Simulation summary

Compound	Symmetry	Case	Functional	Remark	Result
Ru-site Co at the [1-10] symmetric tilt Σ3 (112) grain boundary in CsCl-type RuAl	-	X_Ru substitutional at the GB, distance to GB plane 1.3 Å, one X atom per 0.87 nm²	r2SCAN	not checked against measurements; the host has moments that may be an artifact	ΔE_seg from a substitutional site in bulk RuAl (negative = attractive) -0.13 eV
single Ir atom on freestanding monolayer 1H-TaS2 with a V_Ta defect	-	activated state for permeation through the membrane	rev-vdW-DF2	-	ΔE_def(sheet) 0.85 eV
step in which adsorbed CH2CHCH(CH2)O and adsorbed O react to give adsorbed CH2CH(O)CHCH and adsorbed OH on Mo(110)	-	-	optB88-vdW//rev-vdW-DF2	not checked against measurements	ΔE of reaction with adsorbates at infinite separation 0.55 eV
InCp adsorbed on amorphous InGaZnO4 with 6.9 OH per nm²	-	coverage 0.86 per nm², intact	ωB97M-V//r2SCAN+rVV10	not checked against measurements; partly dissociated, with a bond stretched by over 18%; one small patch, and a learned potential made the glass; the surface is metastable, as it has a lower form	E_ad (negative values indicate attraction to the surface) -0.93 eV
3C-silicon carbide	-	Na_C, charge state +3, off-center Na, free-carrier scattering neglected, defect concentration 1×10²⁰ cm⁻³	PBEsol (partly with r2SCAN force constants) + T-matrix and Boltzmann transport	the same calculation in r2SCAN missed its lab check on dopants that give free carriers; the defect's scattering is probably a little low; from a small supercell, whose images affect the defect strongly; rough, as a distortion around the defect is nearly unstable	average phonon-defect relaxation rate 1/τ at 2 THz, force-constant change only 22 ns⁻¹; average phonon-defect relaxation rate 1/τ at 3 THz, force-constant change only 110 ns⁻¹; average phonon-defect relaxation rate 1/τ at 4 THz, force-constant change only 27 ns⁻¹; average phonon-defect relaxation rate 1/τ at 6 THz, force-constant change only 45 ns⁻¹; average phonon-defect relaxation rate 1/τ at 8 THz, force-constant change only 140 ns⁻¹; average phonon-defect relaxation rate 1/τ at 12 THz, force-constant change only 140 ns⁻¹
Ga–P bond cleavage in Ga(OH)2(H2O)-PH2 (a cluster model of GaP) by OH⁻ in aqueous solution	-	explicit solvation by 4 extra waters, 1 molar etchant, hydrolytic mechanism	LC-ωPBE-D3(BJ)/SMD//B3LYP-D4	this method missed its lab check; includes the metal's uptake of water; the metal may hold too few waters	G_rel of the reactant complex (RC) at 25 °C, with the infinitely separated reactants set to zero -50.7 kJ mol⁻¹; Gibbs energy of the intermediate relative to the separated reactants (with the bond broken and no new group other than water on the metal, 25 °C) 25.9 kJ/mol; Gibbs free energy change from the separated reactants to the product complex at 25 °C -58.3 kJ mol⁻¹
monoclinic AlAu	P21/m, No. 11	Al on Au's site paired with one Au vacancy, unit cell angle β = 92°	r2SCAN	this method missed its lab check on diffusion in compounds	effective E_f of the defect in stoichiometric material at 300 °C 1.45 eV
BH2OC(CH3)(CHC(CH3)(O)) surface species on Ir(111)	-	-	optB88-vdW//rev-vdW-DF2	the same calculation in rev-vdW-DF2 missed its lab check on binding energies; some starts fell apart, so it may be short-lived	Gibbs free energy change on adsorption (harmonic) at 200 °C and 10 Pa -0.54 eV; Gibbs free energy change on adsorption (harmonic) at 300 °C and 10 Pa -0.24 eV; Gibbs free energy change on adsorption (harmonic) at 400 °C and 10 Pa 0.05 eV
polar o-ZrO2 with 3.12% of the cations replaced by Mg and 1.56% of the O sites left vacant as compensation	-	coherently strained (111) film, 0% biaxial, disorder represented by one Zr31MgO63 quasirandom cell, single ferroelectric domain, 1-axis long, 3-axis parallel to the fluorite-referenced polarization	LDA	not checked against measurements	piezoelectric stress coefficient e33 -1.63 C/m²; piezoelectric stress coefficient e31 -1.00 C/m²; piezoelectric stress coefficient e32 -1.65 C/m²; piezoelectric stress coefficient e15 -0.16 C/m²; piezoelectric stress coefficient e24 0.77 C/m²
N in the asymmetric 52.2° Σ75 (3 -4 0)/(2 -11 10) boundary of a bcc W bicrystal	-	lowest-energy decoration found, 2.66 solute atoms per nm²	r2SCAN	-	minimum N-W distance 1.97 angstrom; average atoms-in-molecules (AIM) charge of the N solutes -1.52 e; mean Voronoi cell volume of solute N 11.6 Å³
amorphous In-Ga-Zn-O (In:Ga:Zn = 2:2:1)	-	O atom (bonded to 2 In, 1 Ga and 1 Zn at 1.91 to 2.30 Å), melt-quench model no. 2, without defects	r2SCAN	such values missed their lab check; a learned potential made the glass	C_Q(¹⁷O) -4.36 MHz; η (EFG) 0.51
TiN(111) with a mixed O/OH termination (O:OH = 2:1) filling all sites of the next N layer	-	C atom (in C6H19N2Si, which has no bond to the surface; bonded to 3 H and Si; C-Si 1.84 Å) of reacted SiMe2(NMe2)2 (turned into C6H19N2Si (with H from the slab, with no bond to the surface)), surface coverage 1.08 nm⁻²	PBEsol ΔSCF on r2SCAN+rVV10 geometries	not checked against measurements; an idealized termination; other products may be lower; the hole is probably overscreened in this small cell; a charge-transfer final state, so the main line may lie higher	C 1s core-level shift (CLS) referenced to C with 3 H and one Si as neighbors in the free SiMe2(NMe2)2 molecule, with the adsorbate-free substrate's work function added -0.27 eV
elementary step SiHOCH(CH3)2* + * → SiOCH(CH3)2* + H* on C54-TiSi2(111) with Si termination	-	-	harmonic transition-state theory on rev-vdW-DF2	this method missed its lab check on barriers	log10(k_f/s⁻¹) at 200 °C 7.8; log10(k_f/s⁻¹) at 300 °C 8.7; log10(k_f/s⁻¹) at 400 °C 9.4; base-10 logarithm of the per-site reverse rate constant in s⁻¹ at 300 °C and unit coverages 9.6
amorphous W2N (a-W2N)	-	ISPIN = 1	r2SCAN	a learned potential made the glass	mean net atomic charge of N from Bader analysis -1.51 e; mean net atomic charge of W from Bader analysis 0.76 e
O-deficient, Gd-doped monoclinic ZrO2 (P21/c), 6.25% of cation sites holding Gd and 1.56% of O sites empty for charge neutrality	-	in-plane lattice fixed to the polar phase's (001) plane at -3% biaxial strain, most stable orientation of this phase, one Zr30Gd2O63 special quasirandom structure	r2SCAN+rVV10	the monoclinic phase is strongly distorted	average Born effective charge of Gd 3.99 e; average Born effective charge of Zr 5.28 e; average Born effective charge of O -2.64 e
amorphous In-Zn oxide (In:Zn = 1:2)	-	Zn atom (bonded to 4 O; 2.54 Å from the defect) at interstitial H (charge -1; as a hydroxyl; nearest metals Zn at 2.5 Å, Zn at 2.5 Å, Zn at 2.6 Å, Zn at 2.6 Å and In at 2.7 Å)	r2SCAN	not checked against measurements; a learned potential made the glass; it may ionize in a larger cell; metals trap two of the electrons, and in HSE06 such forms are almost never as stable as charge +1; without the cell's charged background, about 0.2 eV higher per unit of positive charge; with the core hole its sign may differ	initial-state ΔBE(Zn 1s) vs. the Zn mean in the defect-free film -0.12 eV; initial-state ΔBE(Zn 1s) vs. the same atom without the defect 0.21 eV